First-principles data

RPBE//rev-vdW-DF2 gives H2O* → OH* + H* on Ru(0001) precovered with 2.0 CH2CHCHCH2/nm² (periodic surface cell of 1.02 square nanometres) an activation energy from the adsorbed reactant of 0.74 eV, a reverse activation energy relative to the separately adsorbed products of 1.01 eV and a ΔEa,app (covered − clean), with gas-phase reference states of 0.03 eV.
RPBE//rev-vdW-DF2 predicts that the elementary step SiH3CH3* → CH3* + SiH3* on the Si-terminated C54-TiSi2(111) slab bearing 5.9 I per nm² (periodic surface cell of 1.36 square nanometres) (remark: the layer has a lower arrangement that the search missed; DFT didn't follow the whole path; the reactant is unbound in this method, so this means little) has an activation energy from the adsorbed reactant of 2.31 eV.
optB88-vdW//rev-vdW-DF2 gives the reaction Ni(EtCp)2* → Ni(cyclo[C(CHCH3)CHCHCHCH])(EtCp)* + H* on Ni/Si-terminated NiSi(010) (axes b < a < c) (remark: the same calculation in rev-vdW-DF2 missed its lab check) an activation energy from the adsorbed reactant of 0.80 eV and an energy of the activated complex relative to the reactant in the gas phase of -1.63 eV.
r²SCAN+rVV10//rev-vdW-DF2 predicts that the reaction Hf(MeCp)2(CH3)* → Hf(MeCp)(CH3)* + (MeCp)* on Si-terminated HfSi(210) (axes b < c < a) (remark: the same calculation in rev-vdW-DF2 missed its lab check) has an activation energy from the adsorbed reactant of 0.37 eV.
optB88-vdW//rev-vdW-DF2 gives the HCHO* → HCO* + H* step on iridium(111) carrying 2.5 preadsorbed N,N'-dimethylacetamidinate (Me-amd) ligands per nm² (1.61 nm² cell, Me-amd: N,N'-dimethylacetamidinate) (remark: the same calculation in rev-vdW-DF2 missed its lab check on clean surfaces' barriers) an activation energy from the adsorbed reactant of 0.16 eV and a reverse activation energy relative to the separately adsorbed products of 0.70 eV.
optB88-vdW//rev-vdW-DF2 predicts that the reaction CoH(PF3)4* → CoH(PF3)3* + PF3* on Co/Si-terminated CoSi(100) precovered with 15.4 Si per nm² (1.56 nm² cell) (remark: the same calculation in rev-vdW-DF2 missed its lab check on clean surfaces' barriers; the layer is metastable; a lower path, on which other bonds change too, may exist) has an activation energy from the adsorbed reactant of 1.42 eV, a reverse activation energy relative to the separately adsorbed products of 1.92 eV and an energy of the activated complex relative to the reactant in the gas phase of 0.53 eV.
r²SCAN+rVV10//rev-vdW-DF2 predicts that CH3OH(ads) → CH2OH(ads) + H(ads) on Mo(321) at a F precoverage of 10.8 nm⁻² (periodic surface cell of 1.11 square nanometres) (remark: the same calculation in rev-vdW-DF2 missed its lab check on clean surfaces' barriers) has an activation energy from the adsorbed reactant of 1.03 eV, a reverse activation energy relative to the separately adsorbed products of 0.44 eV, an energy of the activated complex relative to the reactant in the gas phase of 0.30 eV and a ΔEa,app (covered − clean), with gas-phase reference states of 0.81 eV.
optB88-vdW//rev-vdW-DF2 predicts that the reaction AlCl* → Al* + Cl* on Al/Rh-terminated RhAl(110) precovered with 5.9 Cl per nm² (periodic surface cell of 1.01 square nanometres) (remark: the same calculation in rev-vdW-DF2 missed its lab check on clean surfaces' barriers; an adsorbed state may be short-lived; only an estimate, as no saddle converged) has an activation energy from the adsorbed reactant of 1.39 eV and a reverse activation energy relative to the separately adsorbed products of 0.09 eV.
RPBE//rev-vdW-DF2 gives cyclo[C(CH2CH3)(SiCl2)CHCHCHCH]* → cyclo[C(CH2CH3)(SiCl)CHCHCHCH]* + Cl* on Co/Si-terminated CoSi2(110) an activation energy from the adsorbed reactant of 0.22 eV.
RPBE//rev-vdW-DF2 gives the reaction Cu(CF3C(O)CC(CF3)O)* → Cu* + CF3C(O)CC(CF3)O* on Al/Cu-terminated θ-CuAl2(101) (remark: an earlier saddle may be higher) an activation energy from the adsorbed reactant of 0.19 eV.
RPBE//rev-vdW-DF2 gives the reaction Al(CH3CH(CH2)CH3)3* → Al(CH3CH(CH2)CH3)2* + CH3CH(CH2)CH3* on Al/Sc-terminated Al3Sc(111) precovered with 2.5 CH3CH(CH2)CH3 per nm² (periodic surface cell of 2.03 square nanometres) (remark: the reactant is unbound in this method, so this means little) an activation energy from the adsorbed reactant of 0.42 eV.
RPBE//rev-vdW-DF2 predicts that the reaction Al(EtCp)* → Al* + (EtCp)* on Al-terminated Ni2Al3(10-11) (remark: DFT didn't follow the whole path) has an activation energy from the adsorbed reactant of 1.20 eV and an energy of the activated complex relative to the reactant in the gas phase of -0.06 eV.
optB88-vdW//rev-vdW-DF2 predicts that the surface reaction MoBr(a) → Mo(a) + Br(a) over Si-terminated Mo3Si(110) precovered by Si at 14.8 per nm² (periodic surface cell of 1.35 square nanometres) (remark: the same calculation in rev-vdW-DF2 missed its lab check on clean surfaces' barriers; the surface itself rearranges; the layer has a lower arrangement that the search missed; the layer rearranges into a higher form than its reference, and a lower one may exist) has an activation energy from the adsorbed reactant of 0.80 eV and a reverse activation energy relative to the separately adsorbed products of 0.15 eV.
RPBE//rev-vdW-DF2 predicts that CH3NH(a) → CH3N(a) + H(a) on the Al-terminated (100) face of NiAl has an activation energy from the adsorbed reactant of 1.23 eV.
rev-vdW-DF2 gives the reaction cyclo[CH(SiI3)CHCHCHCH]* → (Cp)* + SiI3* on Mo/Si-terminated tetragonal MoSi2(110) (remark: this method missed its lab check; the path may rise further; only an estimate, as no saddle converged) an activation energy from the adsorbed reactant of 0.18 eV and an energy of the activated complex relative to the reactant in the gas phase of -2.82 eV.
optB88-vdW//rev-vdW-DF2 gives the dissociation step *Hf(NH2)Br4 → *HfBr4 + *NH2 on the (100) facet of HfN terminated by both Hf and N (remark: the same calculation in rev-vdW-DF2 missed its lab check) an activation energy from the adsorbed reactant of 1.04 eV.
optB88-vdW//rev-vdW-DF2 predicts that the reaction Hacac* → acac* + H* on Al/Cu-terminated η2-CuAl(001) (axes b < c < a) (Hacac: acetylacetone (enol), acac: acetylacetonate) (remark: the same calculation in rev-vdW-DF2 missed its lab check; the surface itself rearranges) has an activation energy from the adsorbed reactant of 0.75 eV and an energy of the activated complex relative to the reactant in the gas phase of -1.86 eV.
r²SCAN+rVV10//rev-vdW-DF2 predicts that dissociation of adsorbed AlHI2 into AlI2* and H* on Al-terminated ZrAl3(110) (D0₂₃ structure) (remark: the same calculation in rev-vdW-DF2 missed its lab check) has an activation energy from the adsorbed reactant of 0.38 eV and an energy of the activated complex relative to the reactant in the gas phase of -2.37 eV.
rev-vdW-DF2 predicts that hydrogen transfer from CHC* to the Sc/Si-terminated ScSi(010) surface (c < a < b axis convention) to give C2* and H* (remark: this method missed its lab check) has an activation energy from the adsorbed reactant of 0.83 eV.
RPBE//rev-vdW-DF2 predicts that the reaction chd* → cyclo[CH2CHCHCHCHCH]* + H* on Rh(111) precovered with 1.9 (EtCp) per nm² (1.57 nm² cell, chd: 1,3-cyclohexadiene) has an activation energy from the adsorbed reactant of 0.62 eV.
RPBE//rev-vdW-DF2 predicts that the dissociation of adsorbed Al(CH3)2Cl into adsorbed Al(CH3)2 and Cl on PF3-precovered Al/Co-terminated CoAl(110) (3.3 PF3/nm²) (periodic surface cell of 0.91 square nanometres) (remark: an adsorbate has partly split; the saddle is mainly another motion than the bond's breaking; the reactant is unbound in this method, so this means little; the top lies below the separated reactants or products) has an activation energy from the adsorbed reactant of -0.06 eV.
RPBE//rev-vdW-DF2 predicts that SiH3CH3(a) → SiH2CH3(a) + H(a) on Si-terminated t-WSi2(112) predosed to a coverage of 6.4 Br atoms/nm² (periodic surface cell of 1.24 square nanometres) (remark: the surface itself rearranges; the layer has a lower arrangement that the search missed; the reactant is unbound in this method, so this means little) has an activation energy from the adsorbed reactant of 1.66 eV.
RPBE//rev-vdW-DF2 gives the dissociation step *Ru(PF3)3 → *Ru(PF3)2 + *PF3 on the (110) facet of RuAl terminated by both Al and Ru an activation energy from the adsorbed reactant of 0.06 eV.
rev-vdW-DF2 predicts that CHCHCCHCH2CHC* → CCHCH2CHCCHC* + H* on Pt(111) (remark: this method missed its lab check) has an activation energy from the adsorbed reactant of 0.85 eV.
RPBE//rev-vdW-DF2 gives the reaction Al(CH3)3Cl* → Al(CH3)2Cl* + CH3* on Ni(111) (remark: a bond is so stretched that an adsorbate may be little more than its pieces; only an estimate, as no saddle converged) an activation energy from the adsorbed reactant of 0.10 eV.
RPBE//rev-vdW-DF2 predicts that the reaction SiCl4* → SiCl3* + Cl* on Si-terminated PtSi(011) (axes b < a < c) precovered with 3.8 CH3 per nm² (periodic surface cell of 1.58 square nanometres) (remark: the saddle is mainly another motion than the bond's breaking; the reactant is unbound in this method, so this means little) has an activation energy from the adsorbed reactant of 0.78 eV.
r²SCAN+rVV10//rev-vdW-DF2 predicts that the reaction Al(EtCp)Cl2* → AlCl2* + (EtCp)* on Al/Ir-terminated IrAl(110) (remark: the same calculation in rev-vdW-DF2 missed its lab check; an adsorbate's ring lies on the surface, and has nearly left its metal) has an activation energy from the adsorbed reactant of 0.77 eV.